Calculated properties

Crystal	Symmetry	Case	Method	Remark	Result
rock-salt MgO	-	complex formed by a Sc atom occupying a Mg lattice site and a Ti atom occupying a Mg lattice site, most stable configuration of each charge state	DD-r2SCAN	the pair may not be bound; not checked against measurements	relaxation volume (charge +2, Fermi level at the valence band top) 8.4 Å³; relaxation volume (charge +2, Fermi level at the conduction band bottom) 29.1 Å³
Ge(100)-(2×1), with one H on each dimer atom	-	recoil ejection of Ge from the surface, kick along the outward normal to the Ge atom, which has 4 Ge-Ge bonds to the surface and lies 2.72 Å below the highest atom, 1.28 nm² cell at 0 K, one trajectory after a recoil of 10.96 eV	r2SCAN molecular dynamics	-	magnetic moment within the Ge's atomic spheres (at 90.62 fs) 0.03 μB; magnetic moment within the Ge's atomic spheres (at 108.22 fs) 0.08 μB; magnetic moment within the Ge's atomic spheres (at 130.22 fs) 0.00 μB; magnetic moment within the Ge's atomic spheres (at 154.42 fs) 0.64 μB; magnetic moment within the Ge's atomic spheres (at 185.22 fs) 0.67 μB; magnetic moment within the Ge's atomic spheres (at 222.62 fs) 0.71 μB
alpha-Al2O3	R-3c	Ni atom occupying an Al lattice site, charge -2, spin 1/2, about C1 symmetry, nucleus: O with 3 Al at 1.78 to 1.86 Å and 1 Ni at 1.98 Å, 1.98 Å from the atom with the most spin	HSE	-	principal ¹⁷O hyperfine value (smallest in size) -6.60 MHz; principal ¹⁷O hyperfine value (middle in size) -7.44 MHz; principal ¹⁷O hyperfine value (largest in size) -15.2 MHz; core-polarization part of the isotropic ¹⁷O hyperfine coupling 1.01 MHz
a-InGaZnO (In:Ga:Zn = 2:1:3)	-	Zn atom (bonded to 4 O; 3.45 Å from the defect) at an O vacancy holding two H (charge +2; as one H on metal and a hydroxyl; the missing O was bonded to 1 Ga and 3 Zn; nearest metals Zn at 1.9 Å, Zn at 2.0 Å, Zn at 2.3 Å, Ga at 3.1 Å and Zn at 3.4 Å)	LAK on r2SCAN geometries	such values missed their lab check; a learned potential made the glass	quadrupole coupling C_Q of ⁶⁷Zn 18.8 MHz
gaseous NiH(Me-amd)	-	Me-amd: N,N'-dimethylacetamidinate	PBE0-D3(BJ)//ωB97X-D3(BJ)	the singlet is spin-contaminated, so the true gap may be twice this	energy of the singlet relative to the triplet 24.6 kJ/mol
clean GaN(10-10) surface	-	Cl atom (in AlCl2; bonded to Al) of reacted AlCl3 (split into AlCl2 (on Ga and N) and Cl (on Ga)), adsorbed at a surface density of 1.01 × 10¹⁴ per cm²	r2SCAN+rVV10	other products may be lower	bond length Cl-Al 2.14 Å; height above the adsorbate-free surface's top heavy atom 2.4 Å
wurtzite AlN	P63mc	C on N's site next to Ti on Al's site, charge +1, spin 1/2, about C3v symmetry, nucleus: C with 1 Ti at 1.97 Å and 3 Al at 1.98 Å, part of the defect and with the most spin	PBEsol on HSE06 geometries	-	isotropic ¹³C hyperfine coupling a 40.8 MHz; axial ¹³C hyperfine coupling b (A∥ = a + 2b) 47.7 MHz; net spin on the atom (in its Voronoi cell) 0.514 electrons
gaseous Zr(OEt)3	-	name: triethoxozirconium	G0W0@ωB97X-D3(BJ)//ωB97X-D3(BJ)	not checked against measurements	binding energy of occupied level 13 (counted from the highest, with levels of like energy grouped) 20.2 eV; binding energy of occupied level 14 (counted from the highest, with levels of like energy grouped) 23.7 eV; binding energy of occupied level 15 (counted from the highest, with levels of like energy grouped) 29.6 eV; binding energy of occupied level 16 (counted from the highest, with levels of like energy grouped) 35.5 eV; binding energy of occupied level 17 (counted from the highest, with levels of like energy grouped) 36.6 eV
Ru diffusion along the Σ5 (310)[001] symmetric tilt grain boundary in fcc Rh	-	-	RPBE	the same calculation in r2SCAN missed its lab check; may depend on the cell's width; not relaxed in its magnetic state	activation energy in the easiest direction minus the bulk's -2.40 eV; activation energy in the easiest direction minus the bulk's, plus the segregation energy -2.48 eV
AlRh	Pm-3m	vacancy-assisted Au migration, on the Al sublattice, in a pair with one Al vacancy	r²SCAN	-	Bader charge of Au (in the lowest state) -0.56 e; magnetic moment of Au (in the lowest state) 0 μB; relaxation volume (in the lowest state) -0.3 Å³; shortest Au-Rh distance (in the lowest state) 2.67 Å; shortest Au-Al distance (in the lowest state) 2.93 Å
SiO2(101) (α-cristobalite, 4.9 single silanols/nm²)	-	reaction O-Si(SiCl3)Cl2* + N2H4 → O-Si(SiCl3)Cl(NHNH2)* + HCl (co-reactant's ligand exchange; following O-H* + Si2Cl6 → O-Si(SiCl3)Cl2* + HCl; the grafted Si is bonded to one O of the surface; SiCl3 = trichlorosilyl), cell area 1.63 nm²	HSE06-D3(BJ)//r2SCAN+rVV10	r2SCAN+rVV10 missed its lab check on barriers; the saddle covers only part of the step	activation barrier (from the adsorbed state) 0.69 eV; transition-state energy (relative to the separated reactants) -0.33 eV; overall barrier (largest rise from any state to a later one, desorption included) 1.08 eV
pristine (110) facet of rutile-type TiO2	-	surface Ti atom (bonded to 5 O, and to Cl of the adsorbate; 0.9 Å below the adsorbate-free surface's top heavy atom) beside reacted MoO2Cl2 (split into ClMoO2 (on O and Ti) and Cl (on Ti)), adsorbed at a surface density of 0.87 × 10¹⁴ per cm²	HSE06 ΔSCF on r2SCAN+rVV10 geometries	its lab check passed, but had no case like this; its calibration, in a metal, may not carry over; other products may be lower; less sure, as electrons probably drifted into a level that the hole pulls down; less sure for a transition metal in a compound	core-level Ti 2p3/2 binding energy (from the vacuum level of the adsorbate-free surface, calibrated to one measured line) 464.21 eV
aqueous transformation of the reactants H2O2 and Al(OH)2(NHAlCl2(H2O))(H2O) into the products AlCl2(OOH)(H2O) and Al(OH)2(NH2)(H2O)	-	solutes in molecular (undissociated) form, 1 M in pure water, implicit solvation only	ωB97M-V/SMD//B3LYP-D4	checked against only a few measurements	Gibbs energy of reaction at 25 °C -8.7 kJ/mol; electronic energy of reaction 3.6 kJ/mol
adsorbed Nb monomer at a type-B step (triangular microfacet) on Al(111)	-	-	GGA-PBEsol	the same calculation in r2SCAN+rVV10 missed its lab check on barriers; the adatom is metastable, as it's lower once it enters or rearranges the surface; it may sink or react before it hops	hopping barrier on the upper terrace 0.153 eV
interstitial-type O defect near the boundary of non-crystalline Al2O3 on non-crystalline In3GaZn2O8	-	7.3 Å into amorphous In3GaZn2O8 from interface 2, bonded to 1 In + 1 O + 1 Zn at charge +2 and to 2 In + 2 Zn at charge -2	HISS	one site in one model; a metastable level in HSE06; not converged with the cell's size; the same calculation in HSE06 missed its lab check	transition level above valence band of amorphous In3GaZn2O8 (+2/+1) 1.44 eV
Zr(CH3C(CH2)CH3)I3 adsorbed on Al-terminated D023-ZrAl3(110)	-	-	rev-vdW-DF2	this method missed its lab check	formation energy (against Zr(s), CH4(g), HI(g) and H2(g)) -3.65 eV
adsorption structure of COS on bare, non-hydroxylated m-ZrO2(-111)	-	not dissociated, surface concentration 0.75E14 cm-2	r2SCAN+rVV10 in VASP	not checked against measurements	adsorption energy (negative if bound) -1.41 eV
cubic O3Y2	-	N atom occupying an O lattice site, overall spin moment 0 μB when the defect charge is +1, 1 μB when it is 0	HISS	one charge is never the lowest (negative U); the spin is unsure; a lower electronic state was found; the carrier changes its orbital on the way; one vibration describes it poorly; from an extrapolated curve; such barriers missed their lab check, and real ones can be far lower	classical capture barrier from the configuration-coordinate curves (electron capture at charge +1) 0.02 eV
one additional O atom incorporated in an amorphous Ti42C17N41 matrix	-	individual cell, highest-lying saddle on the easiest path for long-range transport, local environment: Ti at 1.88, 2.00, 2.01 Å	r²SCAN	a learned potential made the glass; no mode is imaginary here, as the unstable one also moves the host	vibrational frequency of O in the fixed host (lowest of three modes) 241 cm⁻¹; vibrational frequency of O in the fixed host (middle of three modes) 515 cm⁻¹; vibrational frequency of O in the fixed host (highest of three modes) 620 cm⁻¹
chlorine substituting for oxygen in amorphous indium gallium oxide with In:Ga = 1:5	-	at the position of a host O atom formerly bound to Ga (1.87 Å), Ga (1.91 Å) and Ga (1.92 Å)	HISS	a learned potential made the glass; not checked against measurements; one site in one model; one of its charges may have a lower form; includes a lasting rearrangement of the glass	transition level below conduction band (+1/-1) -0.72 eV
bare tetragonal SrTiO3(001), SrO-ended	-	ordered monolayer of the phosphonic acid C12H27O3P (R-PO(OH)2 → RPO3H* + H*, R = dodecyl, H* on a surface anion)	r2SCAN+rVV10 on rev-vdW-DF2 geometries	this kind of calculation missed its lab check; at one density or more, protons moved, so the layer isn't quite the equation's product; at one density or more, includes a rearrangement of the surface	packing density with the lowest energy per molecule (out of 2.2, 3.3 and 4.95) 2.20 molecules/nm²
bare Pt(111) substrate	-	ordered monolayer of the phosphonic acid C6H6F9O3P (R-PO(OH)2 → RPO3H* + ½ H2, R = 1H,1H,2H,2H-perfluorohexyl)	optB88-vdW on rev-vdW-DF2 geometries	this kind of calculation missed its lab check	packing density with the lowest energy per molecule (out of 2.5, 3 and 3.75) 3.75 molecules/nm²
the gas-phase dissociative ionization e⁻ + Cr(CO)5(CNMe) → Cr(CO)5⁺ + CNMe + 2 e⁻	-	CNMe: methyl isocyanide	ωB97M-V//ωB97X-D3(BJ)	far from the other functionals; the double hybrid and the other functionals disagree; a ground state's spin is unsure	thermochemical threshold energy at 0 K 9.25 eV
NTa	P-62m	Ar at an interstitial site, in a 1 bar argon atmosphere, barring compound formation	RPBE on rescaled r2SCAN geometries	not checked against measurements; the small cell strains the interstitial, raising its energy	log10 of the solubility in Ar atoms per host atom (100 °C) -188.0; log10 of the solubility in Ar atoms per host atom (400 °C) -107.7; log10 of the solubility in Ar atoms per host atom (800 °C) -70.5
the reaction (CH3)2NNH2* → N(CH3)2* + NH2* on Mo(110) precovered with 10.7 NH per nm²	-	1.12 nm² cell	rev-vdW-DF2	this method missed its lab check on clean surfaces' barriers; any barrier to entering the layer is left out; further bonds break past the saddle	energy of the transition state relative to the gas-phase reactant 0.11 eV
GaSb (F-43m) at 6.25% Zn occupancy of the Ga site (1.1×10²¹ Zn atoms per cm³)	-	ordered neutral dopants, r2SCAN+rVV10 lattice parameters of the pristine host, spin-orbit coupling neglected	LAK on r2SCAN geometries	not checked against measurements	band velocity relative to the undoped band's (corrected for the array's band folding, at the Fermi surface) 1; spectral weight kept by the unfolded band (at the Fermi surface) 92 %; share of the band on Zn (at the Fermi surface) 2.9 %; share of the band on the replaced atom before doping (at the Fermi surface) 1.5 %
NH3* → NH2* + H* step on ruthenium(0001) carrying 3.1 preadsorbed N,N'-dimethylacetamidinate (Me-amd) ligands per nm²	-	1.59 nm² cell, Me-amd: N,N'-dimethylacetamidinate	rev-vdW-DF2	not checked against measurements	reaction energy (each species adsorbed separately) -0.46 eV
clean GaAs(110)	-	recoil ejection of Ga from the surface, velocity given to the Ga atom at 25° from the outward normal, random unshadowed azimuth, Ga-As bonds to the surface: 3, 0.66 Å beneath the highest atom, 1.35 nm² cell, T = 0 K	r²SCAN	not checked against measurements	frozen-atom removal energy (to take neutral Ga far away with every atom frozen) 5.77 eV
bare (0001) β-Si3N4	-	C atom (in CH3; bonded to 3 H, and to Si of the surface) of reacted Pt(MeCp)Me3 (split into C9H15Pt (on N and Si) and H (on N)), adsorbed at a surface density of 0.67 × 10¹⁴ per cm²	PBEsol ΔSCF on r2SCAN+rVV10 geometries	not checked against measurements; the surface is metastable, as it has a lower form; other products may be lower	core-level C 1s binding-energy shift (relative to C bonded to 3 H and Pt in gaseous Pt(MeCp)Me3) 0.65 eV
HfH(NH2) adsorbed on the Hf/N-terminated HfN(100) surface	-	-	rev-vdW-DF2	-	net Bader charge on the adsorbate -0.29 e; work function change on adsorption (one adsorbate per 1.03 nm²) -0.02 eV; highest harmonic wavenumber of the adsorbate 3394 cm-1
reaction Hacac* → acac* + H* on Al/Cu-terminated θ-CuAl2(101)	-	Hacac: acetylacetone (enol), acac: acetylacetonate	harmonic transition-state theory on optB88-vdW//rev-vdW-DF2	the same calculation in rev-vdW-DF2 missed its lab check on barriers	log10 of the forward rate constant in s⁻¹ (200 °C) 10.5; log10 of the forward rate constant in s⁻¹ (300 °C) 11.1; log10 of the forward rate constant in s⁻¹ (400 °C) 11.6; log10 of the backward rate constant in s⁻¹ (300 °C, per site at unit coverages) 1.0; log10 of the reaction probability per collision from the gas (300 °C) 0.0
W on Si's site near the interface of SiO2 on Si(001) (model 3)	-	1.4 Å into the amorphous SiO2 from interface 2, at a site bonded to 4 O, Fermi level at the VBM of Si, against bcc W and Si	HISS	one site in one model; a hybrid's energy for a metal is a doubtful reference; not checked against measurements	formation energy (charge +1) 4.81 eV; formation energy (charge 0) 5.18 eV